Task: estimate the rev-vdW-DF2 result for a freestanding sheet of BiSbSeTe2 (space group R3m) (2L).
Answer: ionization potential 5.1 eV

Q: What does DFT-r2SCAN give for the (001) surface plane of AlNaSe2 (space group C2/m) (5.6 Å slab)?
A: The ionization potential is 6.4 eV.

Task: estimate the PBEsol+D3(BJ) result for the (100) surface of MgHg2Zn2Se5 (space group I-4m2) (6.2 Å film).
Answer: ionization potential 5.4 eV

Q: What does rVV10 give for a freestanding sheet of AsSe2 (space group C2/m) (5L)?
A: The ionization potential is 5.2 eV.

Q: What does OFR2 give for the (110) surface of ZnTiO3 (space group Cmc21) (11.8 Å film)?
A: The ionization potential is 6.9 eV.

Task: estimate the HSE12s result for a freestanding sheet of SrGe2I6.
Answer: ionization potential 6.5 eV

Q: What does DFT-PBEsol give for the (110) surface of RbCl2F (space group P4/mmm) (14.0 Å film)?
A: The ionization potential is 6.1 eV.

Q: What does DFT-PBEsol give for the (010) surface plane of Na2CN2 (space group C2/m) (9.9 Å slab)?
A: The ionization potential is 4.4 eV.

Task: estimate the DFT-PBEsol result for the (100) surface plane of NaPSe3 (space group P-1) (5.9 Å slab).
Answer: ionization potential 5.5 eV

Q: What does DFT-r2SCAN give for the (100) surface plane of ordered Cd0.8Hg0.2Te (space group I-4m2) (9.2 Å slab)?
A: The ionization potential is 5.4 eV.

Q: What does r2SCAN+D3(BJ) give for the (100) surface plane of ordered CdSe0.8Te0.2 (space group I-4) (9.7 Å slab)?
A: The ionization potential is 5.7 eV.

Q: What does DFT-r2SCAN give for the (10-10) surface plane of NiAs-type BaO (16.2 Å slab)?
A: The ionization potential is 1.8 eV.
Experiment gives BaO (Fm-3m) an ionisation energy of 5 eV (photoemission threshold).

Task: estimate the HSEsol result for the (11-20) surface plane of Li2KAsBr6 (space group R-3) (10.0 Å slab).
Answer: ionization potential 7.3 eV

Task: estimate the DFT-PBEsol result for the (11-20) surface plane of ScY3C2Se2 (space group P3m1) (9.1 Å slab).
Answer: ionization potential 3.7 eV

Task: estimate the HSE06@PBE result for the (11-20) surface plane of ordered Hg0.5Mg0.5Te (space group R3m) (9.2 Å slab).
Answer: ionization potential 5.8 eV

Q: What does HSE12 give for the (010) surface of Sc3NO3 (space group P21/m) (4.7 Å film)?
A: The ionization potential is 5.9 eV.

Q: What does vdW-DF-C09 give for the (101) surface plane of MgBaPF (space group P4/nmm) (7.8 Å slab)?
A: The ionization potential is 4.0 eV.

Q: What does HSE12s give for the (100) surface plane of ZrBaN2 (space group P4/nmm) (4.1 Å slab)?
A: The ionization potential is 3.2 eV.

Q: What does DFT-PBEsol give for the (100) surface plane of Ta2CuO6 (space group P-1) (14.6 Å slab) (remark: not the ground state)?
A: The ionization potential is 5.6 eV.

Task: estimate the DFT-r2SCAN result for the (001) surface plane of Cs3H2F (space group Immm) (19.6 Å slab).
Answer: ionization potential 3.2 eV

Q: What does r2SCAN+D4 give for an I atom occupying a Se lattice site in a sheet of ordered GaSe0.5S0.5 (1 of 8 replaced) (remark: doubtful)?
A: The ionization potential is 4.6 eV.

Task: estimate the HISS result for the (100) surface plane of ordered CdS0.2Te0.8 (space group Imm2) (9.0 Å slab).
Answer: ionization potential 6.2 eV

Task: estimate the DFT-r2SCAN result for a (100)-cut slab of InTlSe (roughly 11 angstroms thick, using the ordered phase's crystallographic axes).
Answer: ionization potential 3.6 eV

Q: What does HISS give for the (010) surface of BaV2O6 (space group C2/m) (3.7 Å film)?
A: The ionization potential is 8.7 eV.

Q: What does DFT-HSE06 give for the (010) surface plane of double perovskite RuNiLa2O6 (5.6 Å slab) (remark: doubtful: the run may have ended in a false, metastable or unconverged electronic or spin state)?
A: The ionization potential is 5.4 eV.

Q: What does DFT-r2SCAN give for a sheet of GaSe?
A: The ionization potential is 5.8 eV.

Q: What does DFT-PBEsol give for the (110) surface plane of CsCl-type CsH (space group Pm-3m) (7.9 Å slab)?
A: The ionization potential is 2.8 eV.

Task: estimate the DFT-HSE06 result for the (101) surface plane of Al2Ca3O6 (space group I4/mmm) (7.2 Å slab).
Answer: ionization potential 6.0 eV

Task: estimate the DFT-r2SCAN result for a neutral Co vacancy in a sheet of CoTeI (calculated in a cell of 36 atoms) (remark: doubtful).
Answer: ionization potential 5.0 eV

Task: estimate the DFT-HSE06 result for the (11-20) surface plane of LaCsTe2 (space group R3m) (7.0 Å slab).
Answer: ionization potential 4.4 eV

Task: estimate the rVV10 result for a freestanding sheet of Sb2AsSe2 (space group C2/m) (2L).
Answer: ionization potential 4.4 eV

Task: estimate the DFT (LDA) result for the (100) surface plane of BiCa4Te2I (space group I4/mmm) (15.8 Å slab).
Answer: ionization potential 4.4 eV